Relaxed structures from a DFT study of these cases:
- MoCl5 adsorbed on a full inhibitor layer of butanethiol (bound by BuSH → C4H9S* + ½ H2; 5.6 per nm²) on bare Cu(110)
- the reaction [C4H9S]* + MoCl5 → Cl* + [C4H9S]MoCl4 at a full inhibitor layer of butanethiol (bound by BuSH → C4H9S* + ½ H2; 5.6 per nm²) on bare Cu(110)
- MoCl5 adsorbed on a full inhibitor layer of butanethiol (bound by BuSH → C4H9S* + ½ H2; 5.6 per nm²), less one molecule per cell, on bare Cu(110)
- the reaction MoCl5 → MoCl4* + Cl* at a full inhibitor layer of butanethiol (bound by BuSH → C4H9S* + ½ H2; 5.6 per nm²), less one molecule per cell, on bare Cu(110)
- the reaction [C4H9S]* + MoCl5 → Cl* + [C4H9S]MoCl4 at a full inhibitor layer of butanethiol (bound by BuSH → C4H9S* + ½ H2; 5.6 per nm²), less one molecule per cell, on bare Cu(110)
- the reaction MoCl5 → MoCl5* (between the inhibitors) at a full inhibitor layer of butanethiol (bound by BuSH → C4H9S* + ½ H2; 5.6 per nm²), less one molecule per cell, on bare Cu(110)

They can include metastable forms and reference structures, such as a clean host or a free molecule. Learned potentials proposed many of the starting structures, and made any amorphous part.

A slab (C20Cl5Cu72H45MoS5, net moment 2.8 μB), relaxed in r2SCAN+rVV10 with the first 24 atoms held:
148
Lattice="10.07 0 0 0 10.6809 0 0 0 27.5" pbc="T T F"
Cu 1.259 1.78 6
Cu 3.776 1.78 6
Cu 6.294 1.78 6
Cu 8.811 1.78 6
Cu 1.259 5.34 6
Cu 3.776 5.34 6
Cu 6.294 5.34 6
Cu 8.811 5.34 6
Cu 1.259 8.901 6
Cu 3.776 8.901 6
Cu 6.294 8.901 6
Cu 8.811 8.901 6
Cu 0 0 7.259
Cu 2.518 0 7.259
Cu 5.035 0 7.259
Cu 7.552 0 7.259
Cu 0 3.56 7.259
Cu 2.518 3.56 7.259
Cu 5.035 3.56 7.259
Cu 7.552 3.56 7.259
Cu 0 7.121 7.259
Cu 2.518 7.121 7.259
Cu 5.035 7.121 7.259
Cu 7.552 7.121 7.259
Cu 1.257 1.795 8.494
Cu 3.774 1.794 8.5
Cu 6.295 1.801 8.498
Cu 8.811 1.793 8.481
Cu 1.259 5.328 8.508
Cu 3.769 5.329 8.498
Cu 6.299 5.329 8.498
Cu 8.808 5.334 8.501
Cu 1.256 8.893 8.479
Cu 3.777 8.892 8.478
Cu 6.297 8.907 8.457
Cu 8.815 8.897 8.492
Cu 2.508 0.001 9.731
Cu 5.04 7.092 9.745
Cu 0.002 0.011 9.776
Cu 5.028 0.033 9.759
Cu 7.548 0.025 9.769
Cu 0.014 3.562 9.789
Cu 2.526 3.553 9.829
Cu 5.033 3.563 9.785
Cu 7.549 3.571 9.822
Cu 2.499 7.098 9.79
Cu 7.562 7.11 9.792
Cu 10.059 7.091 9.795
Cu 1.186 8.866 10.933
Cu 3.751 8.896 10.922
Cu 6.267 8.902 10.869
Cu 1.301 1.763 11.007
Cu 6.294 1.787 11.034
Cu 8.807 1.767 10.951
Cu 3.751 5.348 11.014
Cu 8.839 5.314 11.002
Cu 6.317 5.355 11.042
Cu 8.791 8.939 10.98
Cu 3.773 1.709 11.075
Cu 1.272 5.32 11.071
Cu 5.093 3.588 12.2
Cu 4.951 7.128 12.167
Cu 2.464 10.564 12.187
Cu 5.01 10.574 12.248
Cu 7.539 0.019 12.32
Cu 0.044 3.433 12.302
Cu 9.939 7.102 12.345
Cu 2.415 7.263 12.321
Cu 10.017 0.122 12.374
Cu 2.595 3.465 12.383
Cu 7.601 3.586 12.406
Cu 7.379 7.374 12.361
S 1.073 9.16 13.504
S 8.841 1.861 13.565
S 8.339 5.796 13.556
S 6.389 9.226 13.585
H 4.444 0.959 13.987
Cl 1.307 4.823 13.995
S 4.182 3.287 14.174
Cl 3.904 6.891 14.158
C 4.738 1.65 14.8
H 5.83 1.696 14.818
H 2.068 10.657 15.063
C 1.699 9.638 15.182
C 9.485 2.139 15.298
H 9.83 3.172 15.298
C 8.317 6.438 15.304
H 8.929 7.341 15.256
H 0.29 1.497 15.401
H 2.536 8.968 15.383
C 6.69 9.49 15.401
H 7.276 6.71 15.46
H 6.557 10.562 15.541
H 7.746 9.257 15.553
Mo 3.208 5.006 15.701
H 9.86 10.159 16.041
H 4.176 0.095 16.114
C 4.149 1.189 16.12
H 3.097 1.471 16.171
H 7.583 2.545 16.199
H 5.873 7.635 16.179
H 4.754 8.955 16.198
H 8.1 0.868 16.346
H 9.828 5.232 16.273
C 0.662 9.541 16.277
C 8.454 1.902 16.377
H 8.163 4.628 16.44
C 8.786 5.526 16.413
H 0.325 8.506 16.355
C 5.808 8.709 16.352
Cl 5.259 5.17 16.843
Cl 2.186 6.75 16.933
Cl 2.084 3.514 17.113
H 5.921 1.363 17.291
H 4.909 2.782 17.348
C 4.881 1.693 17.353
H 1.505 0.366 17.565
H 9.16 7.258 17.613
C 1.277 9.977 17.607
C 8.646 6.299 17.729
H 2.236 9.464 17.732
C 9.039 2.193 17.76
H 9.458 3.2 17.765
C 6.212 9.019 17.795
H 9.885 1.526 17.934
H 7.588 6.526 17.89
H 7.267 8.756 17.933
H 6.145 10.096 17.963
H 4.157 0.121 18.677
C 4.261 1.208 18.655
H 5.467 7.201 18.721
H 4.295 8.5 18.668
H 9.441 10.05 18.652
H 3.27 1.643 18.794
H 7.195 2.749 18.762
H 0.181 5.294 18.785
C 5.355 8.282 18.815
C 0.383 9.663 18.798
H 7.603 1.039 18.917
C 8.024 2.047 18.883
C 9.211 5.585 18.948
H 0.312 8.584 18.948
H 8.632 4.692 19.187
H 4.875 1.502 19.509
H 0.779 10.104 19.715
H 9.176 6.239 19.821
H 5.624 8.573 19.832
H 8.491 2.242 19.85

A slab (C20Cu72H45S5), relaxed in r2SCAN+rVV10 with the first 24 atoms held:
142
Lattice="10.07 0 0 0 10.6809 0 0 0 27.5" pbc="T T F"
Cu 1.259 1.78 6
Cu 3.776 1.78 6
Cu 6.294 1.78 6
Cu 8.811 1.78 6
Cu 1.259 5.34 6
Cu 3.776 5.34 6
Cu 6.294 5.34 6
Cu 8.811 5.34 6
Cu 1.259 8.901 6
Cu 3.776 8.901 6
Cu 6.294 8.901 6
Cu 8.811 8.901 6
Cu 0 0 7.259
Cu 2.518 0 7.259
Cu 5.035 0 7.259
Cu 7.552 0 7.259
Cu 0 3.56 7.259
Cu 2.518 3.56 7.259
Cu 5.035 3.56 7.259
Cu 7.552 3.56 7.259
Cu 0 7.121 7.259
Cu 2.518 7.121 7.259
Cu 5.035 7.121 7.259
Cu 7.552 7.121 7.259
Cu 1.258 1.782 8.516
Cu 3.777 1.783 8.503
Cu 6.29 1.768 8.512
Cu 8.814 1.78 8.507
Cu 1.26 5.327 8.47
Cu 3.776 5.329 8.476
Cu 6.293 5.339 8.497
Cu 8.815 5.326 8.496
Cu 1.258 8.918 8.482
Cu 3.769 8.911 8.518
Cu 6.295 8.909 8.498
Cu 8.81 8.912 8.473
Cu 0.017 0.04 9.789
Cu 2.524 0.02 9.804
Cu 5.013 0.003 9.771
Cu 7.542 0.005 9.786
Cu 0.004 3.534 9.827
Cu 2.505 3.533 9.784
Cu 5.04 3.547 9.777
Cu 7.551 3.539 9.75
Cu 2.509 7.14 9.756
Cu 5.039 7.115 9.762
Cu 7.564 7.125 9.765
Cu 10.065 7.119 9.755
Cu 1.232 5.387 10.917
Cu 3.745 5.378 10.909
Cu 8.854 8.917 10.908
Cu 8.79 1.764 11.047
Cu 8.817 5.333 11.031
Cu 6.351 5.353 10.987
Cu 1.255 8.896 10.957
Cu 6.258 8.856 11.016
Cu 1.279 1.757 11.141
Cu 3.758 1.829 11.119
Cu 6.278 1.781 11.109
Cu 3.805 8.796 11.075
Cu 7.549 3.561 12.155
Cu 2.488 3.73 12.235
Cu 5.006 3.682 12.235
Cu 7.551 7.163 12.241
Cu 5.054 10.674 12.167
Cu 5.074 6.946 12.3
Cu 10.015 7.167 12.325
Cu 0.006 10.625 12.343
Cu 2.593 10.587 12.251
Cu 7.527 10.592 12.258
Cu 10.052 3.563 12.405
Cu 2.492 7.098 12.356
S 1.087 5.459 13.49
S 8.69 8.865 13.487
S 0.132 1.739 13.789
S 4.794 5.273 13.84
S 2.609 8.942 13.763
H 2.517 1.416 14.146
H 7.137 4.982 14.4
H 4.929 8.572 14.405
H 5.926 2.753 14.477
C 1.709 1.853 14.744
H 1.934 2.919 14.855
C 6.2 4.823 14.948
C 4.046 8.969 14.92
H 0.194 8.513 15.249
C 9.294 9.015 15.229
H 4.24 10.018 15.161
C 1.389 5.569 15.311
C 6.054 3.371 15.379
H 9.464 10.085 15.371
H 7.035 0.784 15.527
H 2.369 5.11 15.472
H 1.483 6.636 15.521
H 8.155 3.004 15.568
H 0.111 3.911 15.817
H 6.179 5.504 15.805
H 3.582 7.114 15.862
H 1.473 0.1 15.951
H 5.131 3.254 15.959
H 8.032 7.449 15.994
C 1.614 1.177 16.098
H 9.448 5.482 16.073
C 7.249 2.842 16.16
C 0.319 4.926 16.169
C 3.707 8.16 16.159
C 8.338 8.467 16.263
H 7.43 9.077 16.277
H 3.742 1.059 16.401
C 7.118 1.353 16.459
H 2.738 8.496 16.55
H 0.728 1.543 16.633
C 2.86 1.414 16.946
H 5.701 7.848 16.885
H 7.988 0.975 17.002
H 6.229 1.144 17.062
H 3.007 2.492 17.081
H 7.368 3.408 17.089
C 4.751 8.235 17.263
H 4.931 9.282 17.537
C 0.764 4.885 17.631
H 9.858 7.792 17.62
C 8.992 8.464 17.643
H 1.681 4.288 17.702
H 9.39 9.464 17.856
H 1.038 5.895 17.957
H 4.166 6.387 18.23
H 2.632 10.333 18.187
C 2.776 0.73 18.303
H 9.513 3.29 18.272
H 8.861 4.907 18.529
H 7.594 7.07 18.541
C 4.321 7.438 18.488
C 9.776 4.31 18.562
C 8.038 8.047 18.752
H 7.22 8.764 18.85
H 3.682 0.884 18.892
H 1.931 1.114 18.881
H 3.377 7.819 18.889
H 5.064 7.482 19.286
H 0.053 4.288 19.596
H 8.546 7.981 19.716

A slab (C20Cl5Cu72H45MoS5, net moment 3 μB), relaxed in r2SCAN+rVV10 with the first 24 atoms held:
148
Lattice="10.07 0 0 0 10.6809 0 0 0 27.5" pbc="T T F"
Cu 1.259 1.78 6
Cu 3.776 1.78 6
Cu 6.294 1.78 6
Cu 8.811 1.78 6
Cu 1.259 5.34 6
Cu 3.776 5.34 6
Cu 6.294 5.34 6
Cu 8.811 5.34 6
Cu 1.259 8.901 6
Cu 3.776 8.901 6
Cu 6.294 8.901 6
Cu 8.811 8.901 6
Cu 0 0 7.259
Cu 2.518 0 7.259
Cu 5.035 0 7.259
Cu 7.552 0 7.259
Cu 0 3.56 7.259
Cu 2.518 3.56 7.259
Cu 5.035 3.56 7.259
Cu 7.552 3.56 7.259
Cu 0 7.121 7.259
Cu 2.518 7.121 7.259
Cu 5.035 7.121 7.259
Cu 7.552 7.121 7.259
Cu 1.255 1.785 8.499
Cu 3.774 1.79 8.516
Cu 6.291 1.781 8.487
Cu 8.821 1.78 8.495
Cu 1.254 5.333 8.507
Cu 3.772 5.333 8.481
Cu 6.295 5.337 8.49
Cu 8.821 5.325 8.505
Cu 1.26 8.908 8.502
Cu 3.766 8.912 8.492
Cu 6.295 8.905 8.474
Cu 8.814 8.897 8.491
Cu 5.031 7.126 9.732
Cu 0.016 0.005 9.799
Cu 2.521 0.013 9.795
Cu 5.02 0.009 9.764
Cu 2.501 3.548 9.792
Cu 7.555 3.548 9.766
Cu 5.03 3.561 9.798
Cu -0.001 7.114 9.784
Cu 2.515 7.146 9.785
Cu 7.569 7.11 9.772
Cu 7.549 10.676 9.76
Cu 0.009 3.547 9.859
Cu 3.742 5.368 10.924
Cu 1.245 1.74 11.039
Cu 8.776 1.743 11.002
Cu 6.272 1.787 10.993
Cu 8.806 5.308 11.028
Cu 1.273 5.397 10.999
Cu 6.311 5.356 10.986
Cu 1.261 8.894 11.009
Cu 3.798 8.886 11.014
Cu 6.284 8.868 10.955
Cu 8.864 8.921 10.962
Cu 3.751 1.8 11.061
Cu 7.468 3.552 12.179
Cu 5.112 7.125 12.204
Cu 7.547 7.132 12.245
Cu 7.569 10.584 12.214
Cu 5.06 10.65 12.182
Cu 2.367 3.648 12.303
Cu 4.972 3.721 12.327
Cu 0.018 7.08 12.349
Cu 2.536 10.617 12.294
Cu 10.062 0.043 12.421
Cu 2.613 7.166 12.433
Cu 9.905 3.277 12.503
S 0.727 5.15 13.405
S 8.787 8.56 13.515
Cl 3.695 2.119 13.626
S 4.269 5.619 13.59
S 2.287 8.977 13.811
Cl 6.347 0.174 14.129
S 9.643 1.601 14.168
Cl 7.159 3.723 14.415
H 1.73 2.41 14.771
H 4.458 8.58 14.823
H 1.654 6.435 15.144
C 3.559 9.111 15.149
C 1.113 5.488 15.173
H 3.819 10.168 15.239
H 5.88 5.946 15.348
C 9.095 8.855 15.324
H 9.381 9.91 15.337
C 0.893 2.059 15.364
C 4.807 5.753 15.36
H 1.806 4.709 15.481
H 1.684 0.12 15.628
Mo 7.543 1.735 15.632
H 9.991 8.28 15.564
H 9.237 6.234 15.715
H 4.3 6.638 15.737
H 0.478 2.888 15.929
H 5.081 3.691 15.913
H 3.429 4.218 15.974
H 7.044 9.085 15.981
C 9.998 5.557 16.11
C 4.45 4.533 16.19
H 9.518 4.581 16.201
C 1.317 0.926 16.265
C 7.968 8.602 16.311
H 2.693 7.545 16.361
H 7.755 7.532 16.392
C 3.024 8.582 16.47
H 3.205 1.859 16.7
H 0.455 0.539 16.816
H 2.13 9.146 16.752
Cl 5.776 1.246 17.098
C 2.401 1.359 17.249
H 0.754 7.069 17.4
H 4.881 7.978 17.377
Cl 8.668 2.529 17.524
C 0.422 6.029 17.483
H 6.29 6.145 17.638
C 4.057 8.668 17.587
H 4.499 9.667 17.587
H 8.604 10.24 17.559
H 2.857 0.464 17.679
C 4.582 4.803 17.688
C 8.395 9.168 17.672
H 6.712 4.441 17.828
H 1.318 5.455 17.751
H 1.521 3.202 18.024
H 3.863 5.577 17.981
H 9.346 8.71 17.966
C 5.986 5.207 18.109
H 4.295 3.891 18.218
H 8.537 6.414 18.331
C 1.91 2.247 18.385
C 9.462 5.902 18.594
H 6.48 9.59 18.576
H 9.215 4.857 18.783
C 7.368 8.993 18.78
H 1.106 1.764 18.942
H 7.063 7.951 18.891
H 2.98 7.383 18.973
C 3.457 8.366 18.953
H 2.723 2.461 19.081
H 6.054 5.349 19.189
H 2.695 9.105 19.214
H 9.833 6.341 19.522
H 4.221 8.383 19.733
H 7.778 9.325 19.736

A slab (C20Cl5Cu72H45MoS5, net moment 2.9 μB), relaxed in r2SCAN+rVV10 with the first 24 atoms held:
148
Lattice="10.07 0 0 0 10.6809 0 0 0 27.5" pbc="T T F"
Cu 1.259 1.78 6
Cu 3.776 1.78 6
Cu 6.294 1.78 6
Cu 8.811 1.78 6
Cu 1.259 5.34 6
Cu 3.776 5.34 6
Cu 6.294 5.34 6
Cu 8.811 5.34 6
Cu 1.259 8.901 6
Cu 3.776 8.901 6
Cu 6.294 8.901 6
Cu 8.811 8.901 6
Cu 0 0 7.259
Cu 2.518 0 7.259
Cu 5.035 0 7.259
Cu 7.552 0 7.259
Cu 0 3.56 7.259
Cu 2.518 3.56 7.259
Cu 5.035 3.56 7.259
Cu 7.552 3.56 7.259
Cu 0 7.121 7.259
Cu 2.518 7.121 7.259
Cu 5.035 7.121 7.259
Cu 7.552 7.121 7.259
Cu 1.257 1.766 8.502
Cu 3.773 1.777 8.504
Cu 6.296 1.765 8.491
Cu 8.812 1.767 8.499
Cu 1.26 5.347 8.473
Cu 3.772 5.337 8.489
Cu 6.295 5.336 8.454
Cu 8.813 5.339 8.477
Cu 1.255 8.923 8.5
Cu 3.772 8.912 8.482
Cu 6.294 8.915 8.491
Cu 8.813 8.904 8.522
Cu 5.039 7.127 9.738
Cu 2.519 0.013 9.797
Cu 5.041 0.008 9.794
Cu 10.066 0.006 9.837
Cu 0.003 3.545 9.757
Cu 2.516 3.544 9.78
Cu 5.024 3.537 9.772
Cu 7.542 3.536 9.755
Cu 0.001 7.148 9.789
Cu 2.5 7.148 9.785
Cu 7.557 7.132 9.786
Cu 7.56 10.673 9.799
Cu 6.265 5.344 10.891
Cu 1.243 5.363 10.921
Cu 3.75 5.374 10.944
Cu 8.795 5.361 10.932
Cu 3.792 8.865 10.945
Cu 1.262 1.793 11.046
Cu 6.28 1.766 11.037
Cu 8.806 1.79 11.034
Cu 1.25 8.912 11.039
Cu 6.322 8.852 10.993
Cu 3.785 1.797 11.054
Cu 8.843 8.901 11.068
Cu 7.505 3.634 12.188
Cu 10.042 3.625 12.207
Cu 7.573 10.655 12.247
Cu 5.019 3.646 12.283
Cu 2.438 3.688 12.288
Cu 4.989 7.112 12.279
Cu 5.039 10.571 12.276
Cu 2.534 10.662 12.258
Cu 0.064 0.102 12.387
Cu 7.444 6.891 12.379
Cu 0.033 6.973 12.392
Cu 2.548 7.229 12.399
S 1.552 5.515 13.499
S 8.693 8.282 13.53
S 3.819 8.944 13.531
S 5.843 5.376 13.567
Cl 3.626 2.407 13.775
Cl 8.74 3.598 14.133
Cl 6.685 0.564 14.251
S 0.046 0.496 14.635
H 5.827 8.697 14.822
H 5.904 2.996 15.11
C 4.777 8.529 15.07
H 2.346 0.268 15.221
H 4.174 4.945 15.208
H 4.61 7.46 15.175
C 5.258 5.024 15.305
C 1.49 5.144 15.311
H 2.136 4.269 15.427
C 8.797 8.319 15.37
H 0.47 4.818 15.506
H 9.841 8.551 15.584
C 1.507 0.757 15.719
Mo 8.383 1.725 15.69
H 1.704 1.828 15.747
H 8.212 9.195 15.659
H 8.844 6.191 15.786
C 5.825 3.744 15.905
H 5.503 5.892 15.915
H 7.262 6.936 15.928
H 2.925 6.568 16.071
H 1.267 7.144 16.077
C 8.327 7.097 16.121
H 4.601 10.324 16.248
H 6.831 3.946 16.299
C 1.89 6.259 16.25
C 4.382 9.254 16.335
H 3.309 9.142 16.517
H 3.908 3.109 16.634
C 4.932 3.183 17.015
C 1.259 0.208 17.117
H 1.387 9.8 17.122
H 5.253 2.159 17.229
Cl 9.531 3.062 17.254
H 6.24 8.728 17.254
H 0.222 0.39 17.411
Cl 7.541 0.442 17.466
H 4.953 7.573 17.54
C 5.178 8.646 17.49
C 8.56 7.331 17.617
C 1.73 5.78 17.695
H 2.303 4.856 17.83
H 9.636 7.367 17.803
H 3.212 0.625 17.948
H 0.687 5.501 17.859
H 8.183 8.322 17.89
H 2.064 1.947 18.062
H 4.685 5.037 18.137
C 2.165 0.86 18.156
H 8.252 5.268 18.224
C 4.968 3.993 18.303
H 6.824 6.293 18.38
C 7.911 6.27 18.492
H 1.65 7.764 18.574
H 5.97 3.984 18.736
C 2.168 6.812 18.721
H 3.239 7.009 18.654
C 4.917 9.289 18.842
H 5.187 10.346 18.826
H 4.278 3.582 19.043
H 3.867 9.21 19.128
H 8.137 6.433 19.547
C 1.789 0.441 19.57
H 5.515 8.807 19.619
H 1.956 6.474 19.737
H 1.813 10.035 19.683
H 0.776 0.773 19.806
H 2.47 0.866 20.309

A slab (C20Cu72H45S5), relaxed in r2SCAN+rVV10 with the first 24 atoms held:
142
Lattice="10.07 0 0 0 10.6809 0 0 0 27.5" pbc="T T F"
Cu 1.259 1.78 6
Cu 3.776 1.78 6
Cu 6.294 1.78 6
Cu 8.811 1.78 6
Cu 1.259 5.34 6
Cu 3.776 5.34 6
Cu 6.294 5.34 6
Cu 8.811 5.34 6
Cu 1.259 8.901 6
Cu 3.776 8.901 6
Cu 6.294 8.901 6
Cu 8.811 8.901 6
Cu 0 0 7.259
Cu 2.518 0 7.259
Cu 5.035 0 7.259
Cu 7.552 0 7.259
Cu 0 3.56 7.259
Cu 2.518 3.56 7.259
Cu 5.035 3.56 7.259
Cu 7.552 3.56 7.259
Cu 0 7.121 7.259
Cu 2.518 7.121 7.259
Cu 5.035 7.121 7.259
Cu 7.552 7.121 7.259
Cu 1.256 1.782 8.532
Cu 3.782 1.787 8.513
Cu 6.291 1.77 8.52
Cu 8.806 1.783 8.504
Cu 1.262 5.319 8.46
Cu 3.776 5.315 8.488
Cu 6.297 5.331 8.471
Cu 8.811 5.319 8.49
Cu 1.258 8.925 8.491
Cu 3.776 8.921 8.477
Cu 6.294 8.923 8.5
Cu 8.813 8.913 8.471
Cu 0.002 7.118 9.744
Cu 2.51 7.111 9.736
Cu 5.03 7.138 9.734
Cu 2.521 0.045 9.778
Cu 5.022 0.023 9.816
Cu 7.554 0.019 9.793
Cu 10.067 0.037 9.796
Cu 2.518 3.528 9.797
Cu 5.049 3.534 9.803
Cu 7.535 3.547 9.785
Cu 10.063 3.517 9.814
Cu 7.569 7.122 9.767
Cu 1.214 5.348 10.884
Cu 6.284 5.429 10.918
Cu 3.735 8.849 10.934
Cu 8.833 8.874 10.917
Cu 8.829 5.338 10.994
Cu 3.807 5.384 10.952
Cu 1.268 8.873 10.993
Cu 6.307 8.858 10.981
Cu 8.762 1.817 11.076
Cu 6.28 1.741 11.17
Cu 1.271 1.781 11.156
Cu 3.794 1.84 11.182
Cu 7.537 3.672 12.232
Cu 2.497 7.049 12.245
Cu 2.544 10.605 12.167
Cu 7.556 10.587 12.245
Cu 2.553 3.75 12.255
Cu 5.058 3.684 12.284
Cu 10.069 7.121 12.319
Cu 5.013 7.181 12.307
Cu -0.001 10.578 12.296
Cu 5.029 10.56 12.292
Cu 0.036 3.608 12.388
Cu 7.538 7.035 12.357
S 1.407 5.424 13.547
S 8.812 8.757 13.487
S 6.333 5.115 13.641
S 0.145 1.689 13.687
S 4.398 8.888 13.73
H 2.337 2.312 14.52
H 7.341 2.674 14.523
H 2.069 0.58 14.667
C 1.601 1.559 14.821
H 6.525 9.107 14.831
H 0.492 8.922 15.124
C 5.523 8.863 15.189
C 9.471 8.903 15.214
H 8.556 3.695 15.252
H 3.805 5.801 15.276
C 7.539 3.315 15.394
C 6.56 4.474 15.376
C 1.725 5.283 15.37
H 1.858 4.217 15.553
H 9.244 6.815 15.629
H 5.532 7.831 15.552
H 9.135 9.877 15.579
H 5.567 4.168 15.721
H 2.761 7.137 15.714
H 4.999 0.153 15.851
H 0.809 5.599 15.873
C 2.921 6.064 15.869
H 6.896 5.315 15.986
C 9.012 7.773 16.11
H 7.923 7.804 16.217
C 1.172 1.739 16.266
C 5.07 9.823 16.27
H 0.607 2.673 16.364
H 0.476 0.938 16.544
H 8.131 1.589 16.49
C 7.461 2.441 16.64
H 4.057 9.554 16.593
H 6.448 2.03 16.711
H 3.1 2.47 16.881
H 2.849 0.77 17.198
C 2.354 1.745 17.23
H 6.988 10.217 17.158
C 3.158 5.766 17.35
H 5.244 6.344 17.421
H 0.69 7.853 17.361
H 3.346 4.693 17.47
C 9.671 7.851 17.485
C 6.013 9.826 17.471
H 6.189 8.795 17.8
C 7.822 3.15 17.937
H 8.833 3.561 17.885
H 2.24 5.974 17.91
C 4.311 6.556 17.949
H 4.127 7.63 17.877
H 9.535 5.743 17.962
H 9.414 8.81 17.95
H 7.142 3.98 18.147
H 5.266 0.991 18.339
C 9.255 6.706 18.396
H 8.172 6.692 18.544
C 5.47 10.641 18.638
C 1.938 2.075 18.656
H 1.501 3.075 18.713
H 7.784 2.466 18.787
H 1.185 1.368 19.015
H 4.459 6.314 19.003
H 4.532 10.215 19.005
H 2.785 2.041 19.344
H 9.728 6.778 19.378
H 6.172 10.668 19.473

A slab (C16ClCu72H36S4), relaxed in r2SCAN+rVV10 with the first 24 atoms held:
129
Lattice="10.07 0 0 0 10.6809 0 0 0 27.5" pbc="T T F"
Cu 1.259 1.78 6
Cu 3.776 1.78 6
Cu 6.294 1.78 6
Cu 8.811 1.78 6
Cu 1.259 5.34 6
Cu 3.776 5.34 6
Cu 6.294 5.34 6
Cu 8.811 5.34 6
Cu 1.259 8.901 6
Cu 3.776 8.901 6
Cu 6.294 8.901 6
Cu 8.811 8.901 6
Cu 0 0 7.259
Cu 2.518 0 7.259
Cu 5.035 0 7.259
Cu 7.552 0 7.259
Cu 0 3.56 7.259
Cu 2.518 3.56 7.259
Cu 5.035 3.56 7.259
Cu 7.552 3.56 7.259
Cu 0 7.121 7.259
Cu 2.518 7.121 7.259
Cu 5.035 7.121 7.259
Cu 7.552 7.121 7.259
Cu 1.251 8.91 8.433
Cu 1.256 1.802 8.512
Cu 3.779 1.798 8.506
Cu 6.3 1.806 8.505
Cu 8.805 1.806 8.542
Cu 1.256 5.305 8.502
Cu 3.779 5.323 8.5
Cu 6.301 5.315 8.526
Cu 8.808 5.308 8.5
Cu 3.78 8.9 8.47
Cu 6.295 8.906 8.453
Cu 8.808 8.909 8.471
Cu 2.52 0.038 9.748
Cu 2.525 7.095 9.729
Cu 10.064 7.094 9.73
Cu 5.04 0.03 9.752
Cu 7.56 0.05 9.79
Cu 10.044 0.052 9.778
Cu 10.056 3.535 9.843
Cu 2.527 3.554 9.827
Cu 5.032 3.568 9.786
Cu 5.045 7.091 9.764
Cu 7.551 7.081 9.766
Cu 7.563 3.553 9.862
Cu 1.254 8.912 10.797
Cu 3.774 8.911 10.897
Cu 6.329 8.896 10.854
Cu 8.79 8.871 10.922
Cu 6.271 1.763 11.037
Cu 1.271 5.391 11.019
Cu 8.841 5.404 11.046
Cu 1.257 1.739 11.101
Cu 3.751 1.727 11.124
Cu 3.774 5.411 11.106
Cu 6.287 5.357 11.099
Cu 8.822 1.739 11.247
Cu 5.013 3.542 12.169
Cu 0.018 7.263 12.216
Cu 2.498 7.257 12.207
Cu 4.998 7.252 12.242
Cu 2.492 10.548 12.237
Cu 4.998 10.597 12.227
Cu 0.05 3.642 12.276
Cu 2.544 3.577 12.275
Cu 7.533 7.204 12.343
Cu 0.021 10.475 12.254
Cu 7.555 3.613 12.39
Cu 7.537 10.466 12.355
S 6.033 8.968 13.489
S 7.967 1.644 13.567
S 1.289 8.751 13.563
S 7.561 5.438 13.779
Cl 1.333 4.137 14.12
H 5.316 3.494 14.228
H 5.26 5.982 14.34
H 0.178 1.555 14.396
C 6.054 5.417 14.846
C 9.272 1.697 14.868
H 9.959 6.622 14.872
C 5.573 4.02 15.173
H 3.534 2.158 15.296
H 9.248 2.716 15.261
C 1.302 8.169 15.33
C 6.116 9.15 15.323
H 2.208 7.566 15.42
H 4.081 9.785 15.524
H 6.572 10.129 15.483
H 9.017 10.35 15.518
H 6.387 3.427 15.607
H 3.573 4.643 15.625
C 0.075 7.35 15.669
H 9.262 7.999 15.704
H 6.805 8.379 15.68
H 6.327 5.954 15.761
H 4.33 8.067 15.808
C 9.032 0.676 15.957
H 1.409 9.053 15.961
C 4.76 9.059 15.988
C 4.344 4.008 16.073
C 3.788 2.602 16.263
H 8.045 0.84 16.406
H 1.013 0.566 16.591
H 8.758 5.141 16.561
H 4.516 1.95 16.755
H 2.879 2.612 16.869
H 1.067 5.887 16.881
C 0.03 0.749 17.043
H 4.598 4.45 17.044
C 0.234 6.592 16.985
H 0.07 1.768 17.442
C 9.035 5.837 17.357
H 8.198 6.529 17.495
C 4.858 9.32 17.489
H 5.352 10.285 17.652
H 0.508 7.283 17.79
H 9.79 9.416 17.785
H 2.858 10.103 17.755
H 5.506 8.565 17.948
H 2.985 8.366 18.03
C 3.497 9.321 18.171
C 9.838 10.438 18.168
H 9.158 5.275 18.284
H 8.882 10.649 18.655
H 0.547 10.473 18.931
H 3.585 9.498 19.244
